Computed values

## CrN2 in P63/mmc
GGA-PBEsol results
elastic modulus C$_{33}$: 1212 GPa
elastic modulus C$_{44}$: 265.6 GPa
Voigt-Reuss-Hill Poisson ratio ν$_{VRH}$: 0.210
polycrystalline P-wave velocity: 10.93 km/s
transverse sound velocity v$_t$ of the polycrystalline aggregate: 6.618 km/s
Debye temperature from elastic constants: 1105 K

## Ba$_2$Zr$_2$N$_5$ in P4/mmm, No. 123
GGA-PBEsol results
elastic modulus C$_{33}$: 140.1 GPa
elastic modulus C$_{44}$: 53.02 GPa
Voigt-Reuss-Hill Poisson ratio ν$_{VRH}$: 0.343
polycrystalline P-wave velocity: 5.350 km/s
transverse sound velocity v$_t$ of the polycrystalline aggregate: 2.619 km/s
Debye temperature from elastic constants: 339.5 K

## Hf$_6$C in P-31m, No. 162
GGA-PBEsol results
elastic modulus C$_{33}$: 221.9 GPa
elastic modulus C$_{44}$: 68.54 GPa
Voigt-Reuss-Hill Poisson ratio ν$_{VRH}$: 0.262
polycrystalline P-wave velocity: 4.093 km/s
transverse sound velocity v$_t$ of the polycrystalline aggregate: 2.325 km/s
Debye temperature from elastic constants: 285.7 K

## Ti2N2Te in P-3m1
GGA-PBEsol results
elastic modulus C$_{33}$: 184.6 GPa
elastic modulus C$_{44}$: 73.52 GPa
Voigt-Reuss-Hill Poisson ratio ν$_{VRH}$: 0.294
polycrystalline P-wave velocity: 6.041 km/s
transverse sound velocity v$_t$ of the polycrystalline aggregate: 3.264 km/s
Debye temperature from elastic constants: 450.7 K

## CaLaRu$_4$Ge$_4$ in P4/mmm, No. 123
r²SCAN results
elastic modulus C$_{33}$: 158.1 GPa
elastic modulus C$_{44}$: 53.16 GPa
Voigt-Reuss-Hill Poisson ratio ν$_{VRH}$: 0.280
polycrystalline P-wave velocity: 5.022 km/s
transverse sound velocity v$_t$ of the polycrystalline aggregate: 2.778 km/s
Debye temperature from elastic constants: 348.6 K

## Nb$_4$Ga$_3$ in P6/mmm, No. 191
GGA-PBEsol results
elastic modulus C$_{33}$: 345.6 GPa
elastic modulus C$_{44}$: 83.88 GPa
Voigt-Reuss-Hill Poisson ratio ν$_{VRH}$: 0.304
polycrystalline P-wave velocity: 5.712 km/s
transverse sound velocity v$_t$ of the polycrystalline aggregate: 3.030 km/s
Debye temperature from elastic constants: 399.5 K

## NbSi$_5$C$_6$ in P-4m2, No. 115
r²SCAN results
elastic modulus C$_{33}$: 374.1 GPa
elastic modulus C$_{44}$: 134.8 GPa
Voigt-Reuss-Hill Poisson ratio ν$_{VRH}$: 0.254
polycrystalline P-wave velocity: 10.04 km/s
transverse sound velocity v$_t$ of the polycrystalline aggregate: 5.768 km/s
Debye temperature from elastic constants: 858.0 K

## VMoPt$_8$ in P4/m, No. 83
HSE results
elastic modulus C$_{33}$: 393.1 GPa
elastic modulus C$_{44}$: 136.9 GPa
Voigt-Reuss-Hill Poisson ratio ν$_{VRH}$: 0.338
polycrystalline P-wave velocity: 4.699 km/s
transverse sound velocity v$_t$ of the polycrystalline aggregate: 2.324 km/s
Debye temperature from elastic constants: 316.3 K

## FrKNaSb in P-3m1, No. 164
HSE results
elastic modulus C$_{33}$: 6.07 GPa
elastic modulus C$_{44}$: 6.76 GPa
Voigt-Reuss-Hill Poisson ratio ν$_{VRH}$: 0.203
polycrystalline P-wave velocity: 2.108 km/s
transverse sound velocity v$_t$ of the polycrystalline aggregate: 1.287 km/s
Debye temperature from elastic constants: 119.6 K

## Rb$_2$CaMgSb$_2$ in P-4m2, No. 115, in the unit cell of Rb$_2$CaMgBi$_2$
HSE results
elastic modulus C$_{33}$: 20.96 GPa
elastic modulus C$_{44}$: 8.50 GPa
Voigt-Reuss-Hill Poisson ratio ν$_{VRH}$: 0.215
polycrystalline P-wave velocity: 2.994 km/s
transverse sound velocity v$_t$ of the polycrystalline aggregate: 1.803 km/s
Debye temperature from elastic constants: 174.3 K

## Ta$_3$TiCr$_2$Pt$_2$ in I4mm, No. 107
GGA-PBEsol results
elastic modulus C$_{33}$: 304.9 GPa
elastic modulus C$_{44}$: 65.43 GPa
Voigt-Reuss-Hill Poisson ratio ν$_{VRH}$: 0.381
polycrystalline P-wave velocity: 4.619 km/s
transverse sound velocity v$_t$ of the polycrystalline aggregate: 2.026 km/s
Debye temperature from elastic constants: 275.4 K

## Pt$_8$Li in I4/mmm, No. 139, in the unit cell of Pt$_8$Cu
GGA-PBEsol results
elastic modulus C$_{33}$: 336.8 GPa
elastic modulus C$_{44}$: 121.3 GPa
Voigt-Reuss-Hill Poisson ratio ν$_{VRH}$: 0.324
polycrystalline P-wave velocity: 4.372 km/s
transverse sound velocity v$_t$ of the polycrystalline aggregate: 2.231 km/s
Debye temperature from elastic constants: 304.1 K

## La$_4$In$_2$O in I4/mmm, No. 139
r²SCAN results
elastic modulus C$_{33}$: 74.27 GPa
elastic modulus C$_{44}$: 18.63 GPa
Voigt-Reuss-Hill Poisson ratio ν$_{VRH}$: 0.299
polycrystalline P-wave velocity: 3.803 km/s
transverse sound velocity v$_t$ of the polycrystalline aggregate: 2.037 km/s
Debye temperature from elastic constants: 217.3 K

## COS in R3m, No. 160
vdW-DF3-opt1 results
elastic modulus C$_{33}$: 40.10 GPa
elastic modulus C$_{44}$: 2.92 GPa
Voigt-Reuss-Hill Poisson ratio ν$_{VRH}$: 0.270

## TiNbBi in P4/nmm
HSE results
elastic modulus C$_{33}$: 261.1 GPa
elastic modulus C$_{44}$: 79.31 GPa
Voigt-Reuss-Hill Poisson ratio ν$_{VRH}$: 0.261
polycrystalline P-wave velocity: 4.916 km/s
transverse sound velocity v$_t$ of the polycrystalline aggregate: 2.794 km/s
Debye temperature from elastic constants: 344.4 K

## Ca4AsSe2Cl in I4/mmm
LDA results
elastic modulus C$_{33}$: 104.5 GPa
elastic modulus C$_{44}$: 24.70 GPa
Voigt-Reuss-Hill Poisson ratio ν$_{VRH}$: 0.236
polycrystalline P-wave velocity: 5.168 km/s
transverse sound velocity v$_t$ of the polycrystalline aggregate: 3.037 km/s
Debye temperature from elastic constants: 346.8 K

## SrCaMgH$_6$ in P3m1, No. 156
HSE results
elastic modulus C$_{33}$: 95.34 GPa
elastic modulus C$_{44}$: 40.12 GPa
Voigt-Reuss-Hill Poisson ratio ν$_{VRH}$: 0.187
polycrystalline P-wave velocity: 6.241 km/s
transverse sound velocity v$_t$ of the polycrystalline aggregate: 3.873 km/s
Debye temperature from elastic constants: 567.3 K

## LaLuP2 in P4/mmm
GGA-PBEsol results
elastic modulus C$_{33}$: 201.9 GPa
elastic modulus C$_{44}$: 40.32 GPa
Voigt-Reuss-Hill Poisson ratio ν$_{VRH}$: 0.231
polycrystalline P-wave velocity: 4.857 km/s
transverse sound velocity v$_t$ of the polycrystalline aggregate: 2.874 km/s
Debye temperature from elastic constants: 330.1 K

## WNi$_5$Al$_4$ in P4/mmm, No. 123
GGA-PBEsol results
elastic modulus C$_{33}$: 231.9 GPa
elastic modulus C$_{44}$: 144.8 GPa
Voigt-Reuss-Hill Poisson ratio ν$_{VRH}$: 0.302
polycrystalline P-wave velocity: 6.179 km/s
transverse sound velocity v$_t$ of the polycrystalline aggregate: 3.291 km/s
Debye temperature from elastic constants: 479.2 K

## Al$_3$SbAs$_2$ in P-3m1, No. 164
r²SCAN results
elastic modulus C$_{33}$: 140.8 GPa
elastic modulus C$_{44}$: 44.64 GPa
Voigt-Reuss-Hill Poisson ratio ν$_{VRH}$: 0.268
polycrystalline P-wave velocity: 5.296 km/s
transverse sound velocity v$_t$ of the polycrystalline aggregate: 2.982 km/s
Debye temperature from elastic constants: 364.3 K

## ScSiTe3 in P-31m
HSE06+D3 results
elastic modulus C$_{33}$: 17.99 GPa
elastic modulus C$_{44}$: 5.73 GPa
Voigt-Reuss-Hill Poisson ratio ν$_{VRH}$: 0.221

## Cu$_2$AlInO$_4$ in R-3m, No. 166
HSE results
elastic modulus C$_{33}$: 452.2 GPa
elastic modulus C$_{44}$: 24.93 GPa
Voigt-Reuss-Hill Poisson ratio ν$_{VRH}$: 0.353
polycrystalline P-wave velocity: 6.151 km/s
transverse sound velocity v$_t$ of the polycrystalline aggregate: 2.935 km/s
Debye temperature from elastic constants: 431.4 K

## Ni4ZnGaN2 in P-6m2
GGA-PBEsol results
elastic modulus C$_{33}$: 269.0 GPa
elastic modulus C$_{44}$: 79.23 GPa
Voigt-Reuss-Hill Poisson ratio ν$_{VRH}$: 0.341
polycrystalline P-wave velocity: 5.620 km/s
transverse sound velocity v$_t$ of the polycrystalline aggregate: 2.763 km/s
Debye temperature from elastic constants: 423.8 K

## HfZrTi$_2$Mn$_2$Ru$_2$ in P-4m2, No. 115
GGA-PBEsol results
elastic modulus C$_{33}$: 357.4 GPa
elastic modulus C$_{44}$: 62.12 GPa
largest local magnetic moment (spin contribution): 0.473 μ_B
Voigt-Reuss-Hill Poisson ratio ν$_{VRH}$: 0.316
polycrystalline P-wave velocity: 5.645 km/s
transverse sound velocity v$_t$ of the polycrystalline aggregate: 2.926 km/s